Simulation summary

formula; case; method; remark; result
t-Hf0.25Zr0.75O2:Ga (P42/nmc) with 6.25% Ga on the cation sublattice and 1.56% charge-compensating V_O on the O sublattice; zero stress, one Zr23Hf7Ga2O63 special quasirandom structure (SQS); DFT-r2SCAN; the same calculation in r2SCAN+rVV10 missed its lab check; "mean static relative permittivity at constant strain 58.4; smallest eigenvalue of the static εr tensor at zero strain change 18.7; intermediate principal static dielectric constant at constant strain 61.1; ε_max^S (static, largest principal value) 95.3"
tetragonal (P42/nmc) Hf0.5Zr0.5O2 with Y on 6.25% of the cation sites and H on 3.12% of the anion sites; stress-free, one quasi-random Hf15Zr15Y2O62H2 cell; DFT-HSE06; "the same calculation in r2SCAN+rVV10 missed its lab check; functionals disagree widely"; "mean static relative permittivity at constant strain 65.4; smallest eigenvalue of the static εr tensor at zero strain change 19.7; intermediate principal static dielectric constant at constant strain 74.3; ε_max^S (static, largest principal value) 102.2"
P21/c ZrO2 with 6.25% of the cations replaced by Sn; epitaxially strained to the (001) plane of the polar phase at +2% biaxial strain, in its own lowest-energy orientation, single Zr30Sn2O64 SQS; r2SCAN+rVV10; not checked against measurements; "mean static relative permittivity at constant strain 19.6; clamped out-of-plane static permittivity, with the long and twofold axes both in the film plane 22.4; one third of the trace of the optical dielectric tensor 4.83; smallest eigenvalue of the static εr tensor at zero strain change 16.2; intermediate principal static dielectric constant at constant strain 20.0; ε_max^S (static, largest principal value) 22.5"
superlattice of alternating (111) layers of rock-salt SrO and BaO; repeat unit of 2 + 2 cation layers, cell fully relaxed in R-3m, pseudocubic a, b, c from shortest to longest, fixed-cell monodomain response at 0 K; r2SCAN+rVV10 with PBEsol's Born charges and ε∞; not checked against measurements; "average static dielectric constant 29.1; static k value (out of plane) 27.4; static dielectric constant along a 29.1; static εr along b 29.1; static permittivity εc 29.1"
Ba/W co-substituted Pca2₁ HfO2 (Ba on 6.25% of cation sites, W on 6.25% of cation sites); zero stress, one Hf28Ba2W2O64 special quasirandom structure (SQS); DFT-r2SCAN; -; "mean static relative permittivity at constant strain 28.1; static dielectric tensor component ε11 at fixed strain, with 1 along the long axis a 22.2; ε22^S (static) 31.9; static dielectric constant along the polar c axis at fixed strain 30.3"
(Sr, Ta)-codoped t-HfO2 (P42/nmc) with dopants on 6.25% and 12.5% of cation sites, respectively; zero stress, one Hf26Ta4Sr2O64 special quasirandom structure (SQS); DFT-PBEsol; "the same calculation in r2SCAN+rVV10 missed its lab check; the tetragonal cell is distorted, and is tetragonal only on average"; "mean static relative permittivity at constant strain 29.3; smallest eigenvalue of the static εr tensor at zero strain change 26.2; intermediate principal static dielectric constant at constant strain 28.8; ε_max^S (static, largest principal value) 32.8"
tetragonal (P42/nmc) ZrO2 with Si on 3.12% of the cation sites and Sn on 3.12% of the cation sites; stress-free, one quasi-random Zr30SiSnO64 cell; r2SCAN+rVV10; this method missed its lab check; "mean static relative permittivity at constant strain 44.4; smallest eigenvalue of the static εr tensor at zero strain change 19.2; intermediate principal static dielectric constant at constant strain 55.7; ε_max^S (static, largest principal value) 58.2"
Zr-site-substituted BaZrO3 in the perovskite structure (4 Hf per 8 f.u.); one SQS supercell relaxed to zero stress, P2/m symmetry, apc ≤ bpc ≤ cpc, monodomain, fixed-strain response at T = 0 K; DFT-PBEsol; "the same calculation in r2SCAN+rVV10 missed its lab check; its symmetry isn't settled"; "average static dielectric constant 48.5; static dielectric constant along a 49.2; static εr along b 49.3; static permittivity εc 47.1"
perovskite-phase BaTiO3 with 1 tungsten substituted for titanium and 1 barium vacancy for every 8 formula units; lowest-energy ordering found, stress-free, R3m symmetry, pseudocubic a ≤ b ≤ c, single-domain clamped crystal at 0 K; DFT (LDA); "the same calculation in r2SCAN+rVV10 missed its lab check; the cell is polar, so this may be a frozen ferroelectric's response"; "average static dielectric constant 90.9; static dielectric constant along a 90.9; static εr along b 90.9; static permittivity εc 90.9"
rocksalt SrO with 1 Sr replaced by Be in a supercell of 16 formula units; unstressed R3m cell, pseudocubic setting a ≤ b ≤ c, monodomain, constant strain, 0 K; DFT (LDA); the same calculation in r2SCAN+rVV10 missed its lab check; "average static dielectric constant 16.5; static dielectric constant along a 16.5; static εr along b 16.5; static permittivity εc 16.5"
monoclinic (P21/c) ZrO2 with Sc on 12.5% of the cation sites and compensating vacancies on 3.12% of the O sites; clamped to the polar phase's (001) plane at 0% biaxial strain, in its own lowest orientation, one quasi-random Zr28Sc4O62 cell; r2SCAN+rVV10; not checked against measurements; "mean static relative permittivity at constant strain 18.8; static permittivity normal to the film at fixed strain, with its long axis along the film's normal and its twofold axis in the film's plane 16.4; one third of the trace of the optical dielectric tensor 4.78; smallest eigenvalue of the static εr tensor at zero strain change 16.1; intermediate principal static dielectric constant at constant strain 20.0; ε_max^S (static, largest principal value) 20.2"
Pca21-phase Hf0.5Zr0.5O2 with calcium on 3.12% of its cation sites, 1.56% of its O sites vacant to compensate and a further 1.56% vacant without compensation; zero stress, one Zr16Hf15CaO62 special quasirandom structure (SQS); DFT-r2SCAN; not checked against measurements; "mean static relative permittivity at constant strain 24.4; one third of the trace of the optical dielectric tensor 5.00; static dielectric tensor component ε11 at fixed strain, with 1 along the long axis a 21.4; ε22^S (static) 26.0; static dielectric constant along the polar c axis at fixed strain 25.9"
superlattice of alternating (001) layers of rock-salt MgO and ZnO; 1 and 1 cation planes alternating, σ = 0, space group P4/mmm, pseudocubic a ≤ b, monodomain, T = 0 K, strain held fixed; r2SCAN+rVV10 with PBEsol's Born charges and ε∞; "not checked against measurements; r2SCAN+rVV10 misses the rise in permittivity seen in real (Be,Mg)O films"; "average static dielectric constant 14.9; static k value (out of plane) 14.4; static dielectric constant along a 15.1; static εr along b 15.1; static permittivity εc 14.4"
NaTaO3 with the perovskite structure; single-domain (111) film, +2% epitaxial strain, P21/c phase, pseudocubic setting a ≤ b ≤ c, T = 0 K, fixed strain; r2SCAN+rVV10 with PBEsol's Born charges and ε∞; "this method missed its lab check; its force constants are noisier than usual; the soft mode is very sensitive to the pseudopotentials"; "average static dielectric constant 268; out-of-plane static dielectric constant 206; static dielectric constant along a 216; static εr along b 216; static permittivity εc 371"
polar orthorhombic (Pca21) ZrO2 with Ga on 3.12% of the cation sites and V on 3.12% of the cation sites; stress-free, one quasi-random Zr30GaVO64 cell; r2SCAN+rVV10; -; "mean static relative permittivity at constant strain 28.3; static dielectric tensor component ε11 at fixed strain, with 1 along the long axis a 23.3; ε22^S (static) 29.9; static dielectric constant along the polar c axis at fixed strain 31.8"
Pca21 HfO2 with Se replacing 3.12% of the anions; supercell of Hf32O62Se2, σij = 0 for all components; r2SCAN+rVV10; -; "mean static relative permittivity at constant strain 23.4; static dielectric tensor component ε11 at fixed strain, with 1 along the long axis a 20.4; ε22^S (static) 23.7; static dielectric constant along the polar c axis at fixed strain 26.3"
perovskite-phase BaZrO3 with 2 aluminum substituted for zirconium and 1 oxygen vacancy for every 8 formula units; lowest-energy ordering among those sampled, stress-free, SG Amm2, pseudocubic lattice parameters a ≤ b ≤ c, single domain at 0 K under clamped (fixed-strain) conditions; r2SCAN+rVV10 with PBEsol's Born charges and ε∞; "this method missed its lab check; its symmetry isn't settled"; "average static dielectric constant 38.5; static dielectric constant along a 36.0; static εr along b 36.0; static permittivity εc 43.7"
Zn/W co-substituted Pca2₁ Hf0.5Zr0.5O2 (Zn on 6.25% of cation sites, W on 6.25% of cation sites); zero stress, one Hf14Zr14Zn2W2O64 special quasirandom structure (SQS); DFT-r2SCAN; -; "mean static relative permittivity at constant strain 25.4; static dielectric tensor component ε11 at fixed strain, with 1 along the long axis a 21.5; ε22^S (static) 27.9; static dielectric constant along the polar c axis at fixed strain 26.7"
O-deficient, Lu-doped monoclinic HfO2 (P21/c), 6.25% of cation sites holding Lu and 1.56% of O sites empty for charge neutrality; epitaxially strained to the (001) plane of the polar phase at -2% biaxial strain, in its own lowest-energy orientation, single Hf30Lu2O63 SQS; DFT-PBEsol; not checked against measurements; "mean static relative permittivity at constant strain 17.1; static permittivity normal to the film at fixed strain, with its long axis along the film's normal and its twofold axis in the film's plane 14.9; one third of the trace of the optical dielectric tensor 4.94; smallest eigenvalue of the static εr tensor at zero strain change 14.5; intermediate principal static dielectric constant at constant strain 17.9; ε_max^S (static, largest principal value) 18.8"
anatase TiO2:In,Ta (1 In and 1 Ta at Ti sites, 16-formula-unit cell); lowest-energy configuration found, zero stress, Pmm2, a ≤ b along the ideal anatase axes, single domain, 0 K, clamped (constant strain); DFT (LDA); "the same calculation in r2SCAN+rVV10 missed its lab check; functionals disagree on whether it's polar"; "average static dielectric constant 63.2; static dielectric constant along a 108; static εr along b 57.2; static permittivity εc 24.3"
O-deficient, Y-doped monoclinic ZrO2 (P21/c), 12.5% of cation sites holding Y and 3.12% of O sites empty for charge neutrality; epitaxially strained to the (001) plane of the polar phase at -2% biaxial strain, in its own lowest-energy orientation, single Zr28Y4O62 SQS; DFT (LDA); not checked against measurements; "mean static relative permittivity at constant strain 18.2; static permittivity normal to the film at fixed strain, with its long axis along the film's normal and its twofold axis in the film's plane 16.1; one third of the trace of the optical dielectric tensor 5.13; smallest eigenvalue of the static εr tensor at zero strain change 16.0; intermediate principal static dielectric constant at constant strain 18.7; ε_max^S (static, largest principal value) 20.0"
Ba/Nb co-substituted Pca2₁ ZrO2 (Ba on 6.25% of cation sites, Nb on 12.5% of cation sites); zero stress, one Zr26Nb4Ba2O64 special quasirandom structure (SQS); DFT-PBEsol; -; "mean static relative permittivity at constant strain 30.3; static dielectric tensor component ε11 at fixed strain, with 1 along the long axis a 26.4; ε22^S (static) 33.8; static dielectric constant along the polar c axis at fixed strain 30.7"
anatase TiO2:Mg,Sb (2 Mg and 4 Sb at Ti sites, 12-formula-unit cell); energetically most favorable arrangement found, stress-free cell (P-1), referred to ideal anatase axes with a ≤ b, mechanically clamped single-domain response at 0 K; r2SCAN+rVV10 with PBEsol's Born charges and ε∞; this method missed its lab check; "average static dielectric constant 21.5; static dielectric constant along a 17.9; static εr along b 31.0; static permittivity εc 15.5"
Zn/Mo co-substituted Pca2₁ ZrO2 (Zn on 6.25% of cation sites, Mo on 6.25% of cation sites); zero stress, one Zr28Zn2Mo2O64 special quasirandom structure (SQS); DFT-PBEsol; -; "mean static relative permittivity at constant strain 29.3; static dielectric tensor component ε11 at fixed strain, with 1 along the long axis a 24.0; ε22^S (static) 32.0; static dielectric constant along the polar c axis at fixed strain 31.8"